{"compound": "clean (001)-oriented C54 TiSi2 surface", "system": "surface Ti atom (bonded to H and 8 Si, and to C of the adsorbate; level with the adsorbate-free surface's top heavy atom; one of 2 alike) beside intact adsorbed Ti(OiPr)4, 0.64 nm⁻² coverage", "method": "PBEsol ΔSCF on r2SCAN+rVV10 geometries", "remark": "its lab check passed, but had no case like this; the thin slab distorts; the surface is metastable, as it has a lower form; its calibration, in a metal, may not carry over", "EB(Ti 2p3/2) (EF = 0, calibrated to one experimental line) [eV]": 453.78}
{"compound": "hydroxylated β-Ga2O3(010) (5.8 terminal OH/nm², 5.8 bridging OH/nm²)", "system": "Ti atom (in C9H21O3Ti; bonded to 3 O, and to 3 O of the surface) of the adsorbed product of the step O-H* + Ti(OiPr)4 → O-Ti(OiPr)3* + iPrOH, 0.73 nm⁻² coverage", "method": "PBEsol ΔSCF on r2SCAN+rVV10 geometries", "remark": "its lab check passed, but had no case like this; its calibration, in a metal, may not carry over; the product may have lower forms; less sure for a transition metal in a compound", "binding energy Eb of the titanium 2p3/2 level with respect to the vacuum level of the surface without adsorbates (calibrated to one measured line) [eV]": 462.50}
{"compound": "clean TiN(100)", "system": "surface Ti atom (bonded to 5 N, and to O of the adsorbate; 0.1 Å below the adsorbate-free surface's top heavy atom; one of 2 alike) beside intact adsorbed RuCpEt(CO)2, 0.86 nm⁻² coverage", "method": "PBEsol ΔSCF on r2SCAN+rVV10 geometries", "remark": "its lab check passed, but had no case like this; its calibration, in a metal, may not carry over", "EB(Ti 2p3/2) (EF = 0, calibrated to one experimental line) [eV]": 454.94}
{"compound": "TiN(001)/amorphous HfO2/TiN(001)", "system": "Ti atom (bonded to 1 H at 1.76 Å and 5 N at 2.03 to 2.15 Å; bonded to the added H; in the electrode's outer plane) at interstitial H (1.6 Å into the amorphous HfO2 from the electrode's outer plane) in a stack", "method": "PBEsol ΔSCF on r2SCAN geometries", "remark": "atoms' shifts narrowly missed their lab check; one small model of the interface; the stack has a lower, rebuilt form; includes a wider rearrangement of the stack; atoms move off their sites", "Ti 2p3/2 core-electron binding energy (CEBE) from the Fermi level, with one-line calibration to experiment [eV]": 455.31, "Ti 2p core-electron binding energy (CEBE) minus its mean inside the electrode without the defect [eV]": -0.30, "ΔE_init(Ti 2p) relative to the mean binding energy inside the electrode of the defect-free cell [eV]": -0.40, "Ti 2p CLS, final-state part (ref. electrode interior mean, no defect) [eV]": 0.10}
{"compound": "anatase TiO2(001) hydroxylated to 4.7 terminal OH groups/nm²", "system": "surface Ti atom (bonded to 6 O; 1.5 Å below the adsorbate-free surface's top heavy atom) beside intact adsorbed SiF4, 0.78 nm⁻² coverage", "method": "r2SCAN ΔSCF on r2SCAN+rVV10 geometries", "remark": "its lab check passed, but had no case like this; the real surface's full reconstruction is left out; its calibration, in a metal, may not carry over; less sure for a transition metal in a compound", "binding energy Eb of the titanium 2p3/2 level with respect to the vacuum level of the surface without adsorbates (calibrated to one measured line) [eV]": 463.45}
{"compound": "Mo(110)/a-SiO2/Mo(110) stack with 1.8 extra O atoms per nm²", "system": "added Ti atom (bonded to 3 O at 1.88 to 2.04 Å and 2 Mo at 2.59 to 3.51 Å; 2.5 Å into the amorphous SiO2 from the electrode's outer plane) at Ti on Si's site (2.5 Å into the amorphous SiO2 from the electrode's outer plane) in a stack", "method": "PBEsol ΔSCF on r2SCAN geometries", "remark": "atoms' shifts narrowly missed their lab check; one small model of the interface; the stack has a lower, rebuilt form; includes a wider rearrangement of the stack; a final state screened by an electron from the metal, up to 1 eV under the poorly screened one; the oxide's binding energies are probably too high", "Ti 2p3/2 core-electron binding energy (CEBE) from the Fermi level, with one-line calibration to experiment [eV]": 455.72}
{"compound": "bare Ti(0001)", "system": "surface Ti atom (bonded to H and 9 Ti; 0.1 Å below the adsorbate-free surface's top heavy atom; one of 2 alike) beside reacted SiMe3Cl (split into C3H7Si (on Ti), 2 × H (on Ti) and Cl (on Ti)), coverage 0.84 per nm²", "method": "RPBE ΔSCF on r2SCAN+rVV10 geometries", "remark": "its lab check passed, but had no case like this; other products may be lower", "EB(Ti 2p3/2) (EF = 0, calibrated to one experimental line) [eV]": 453.61, "Ti 2p3/2 chemical shift referenced to the substrate's own Ti 2p3/2 line [eV]": -0.13}
{"compound": "(2×1)-reconstructed Ge(100) surface with one Ge–OH and one Ge–H per dimer, all Ge–OH on the same side of the row", "system": "Ti atom (in C6H18N3Ti; bonded to 3 N, and to O of the surface) of the adsorbed product of the step O-H* + Ti(NMe2)4 → O-Ti(NMe2)3* + HNMe2, 0.78 nm⁻² coverage", "method": "PBEsol ΔSCF on r2SCAN+rVV10 geometries", "remark": "its lab check passed, but had no case like this; its calibration, in a metal, may not carry over; the product may have lower forms; less sure, as electrons probably drifted into a level that the hole pulls down; less sure for a transition metal in a compound", "binding energy Eb of the titanium 2p3/2 level with respect to the vacuum level of the surface without adsorbates (calibrated to one measured line) [eV]": 460.06}
{"compound": "W(110), with half a layer of O in threefold hollows (2×1)", "system": "Ti atom (in Cl3Ti; bonded to 3 Cl, and to 2 O of the surface) of the adsorbed product of the step TiCl4 → TiCl3* + Cl*, coverage 0.88 per nm²", "method": "PBEsol ΔSCF on r2SCAN+rVV10 geometries", "remark": "its lab check passed, but had no case like this; its calibration, in a metal, may not carry over; the product may have lower forms; less sure for a transition metal in a compound", "EB(Ti 2p3/2) (EF = 0, calibrated to one experimental line) [eV]": 455.43}
{"compound": "orthorhombic Hf0.5Zr0.5O2 between TiN(111) electrodes with 5.6 more O per nm²", "system": "Ti atom (bonded to 3 N at 1.99 to 2.08 Å, 2 O at 2.17 to 2.27 Å and 1 Cl at 2.45 Å; bonded to the added Cl; in the electrode's outer plane that the polarization points towards) at interstitial Cl (1.5 Å into the orthorhombic Hf0.5Zr0.5O2 from the electrode's outer plane that the polarization points towards) in a stack", "method": "r2SCAN ΔSCF", "remark": "atoms' shifts narrowly missed their lab check; one small model of the interface; the oxide has a head-to-head domain wall; includes a wider rearrangement of the stack; atoms move off their sites", "Ti 2p3/2 core-electron binding energy (CEBE) from the Fermi level, with one-line calibration to experiment [eV]": 454.60, "Ti 2p core-electron binding energy (CEBE) minus its mean inside the electrode without the defect [eV]": -0.55}
{"compound": "TiN(001)/a-SiO2/TiN(001) MIM structure with 1.7 added oxygen atoms per nm²", "system": "Ti atom (bonded to 4 N at 2.08 to 2.12 Å; 2.1 Å from the defect's centre; 2.1 Å into the electrode from the electrode's other outer plane) at an N vacancy (4.2 Å into the electrode from the electrode's outer plane) in a stack", "method": "r2SCAN ΔSCF", "remark": "atoms' shifts narrowly missed their lab check; one small model of the interface", "Ti 2p3/2 core-electron binding energy (CEBE) from the Fermi level, with one-line calibration to experiment [eV]": 454.46, "Ti 2p core-electron binding energy (CEBE) minus its mean inside the electrode without the defect [eV]": -0.64}